Calculated properties

Calculations on the etch step (*Si)Si(OH)3 + H2O(g) + H2O(g) → *SiH + H2O(g) + Si(OH)4(g) (H2O breaking the last Si-Si back bond, with a second H2O as the proton's relay; once the site has reacted with 2 H2O) on Si(111), with one H on each top Si atom (1.15 nm² cell) with HSE06-D3(BJ)//r²SCAN+rVV10 (remark: r2SCAN+rVV10 missed its lab check on barriers) yield an activation barrier (from an intermediate) of 1.38 eV and an ETS (relative to separated reactants) of 0.22 eV.